Computed values

Crystal & Symmetry & Case & Functional & Result & expt. \\
\hline
tetragonal MgCd3Se4 & I-42m & - & perturbation theory (r²SCAN) & high-frequency dielectric constant used as input to AMSET 5.7 & - \\
tetragonal AgCu2SbTe4 & I-42m & - & r²SCAN+rVV10, harmonic & single-axis r.m.s. atomic displacement √⟨u²⟩ of Sb at T = 298 K (r2SCAN with van der Waals correction) 0.1198 angstrom & - \\
monoclinic InTaO4 & - & - & QSGW & theoretical E_gap 6.89 eV & - \\
orthorhombic Na3Cd2In9 & Immm & - & r²SCAN+rVV10 & formation energy per atom -0.15 eV per atom & - \\
NaBa2LaTi4O12 & I4/mmm & - & r2SCAN & formation energy per atom -3.35 eV per atom & - \\
Ti3PbN & Cmcm & - & Meep, on r²SCAN & polarization extinction ratio (PER) of the wire grid at 365 nm 29.8 dB; pass-axis transmittance of the wire grid at 365 nm 65 % & - \\
AcPd2Bi2 & P21/m & - & r²SCAN+rVV10 & volume 25.3 Å3/atom & - \\
tetragonal PbSi3 & P-4m2 & - & r2SCAN & net spin moment 0.00 μB per atom & - \\
Zn2SiO4 & Pbca & - & r2SCAN & crystallographic density Dx 4.59 g/cm3; decomposition energy ΔEd (compound minus competing phases) 45 meV per atom; cohesive energy (E_coh) 4.93 eV per atom & Zn2SiO4 (willemite, R-3): density = 4 g/cm³ \\
tetragonal MgCdSe2 & P-4m2 & temperature: 300, mass of: Mg, mass: 112.4 & Boltzmann equation in r²SCAN+rVV10, with Mg's mass set to 112.4 & share of κ_lat due to interband phonon tunnelling at 300 K (r2SCAN, Boltzmann equation, mass substitution on one element) 0.78 %; relative weight of four-phonon processes in the scattering of heat-conducting phonons at 300 K after changing the mass of one atomic species (r2SCAN Boltzmann transport) 27.9 %; Λ50 at 300 K (phonon BTE, r2SCAN, mass of one element changed) 144.0 nm; a-axis lattice thermal conductivity κ_lat at 300 K with mass substitution on one element (r2SCAN, phonon BTE) 8.39 W/(m·K); b-axis lattice thermal conductivity at 300 K (BTE, r2SCAN) with the atomic mass of one element changed 8.39 W/(m·K); lattice thermal conductivity along the c axis at 300 K (BTE, r2SCAN, one element's mass modified) 8.06 W/(m·K) & - \\
trigonal In2Se & P-3m1 & - & r²SCAN+rVV10 & formation energy per atom -0.39 eV per atom & - \\
cubic LiSn4Se8 & F-43m & - & r²SCAN+rVV10 & volume 25.7 Å3/atom & - \\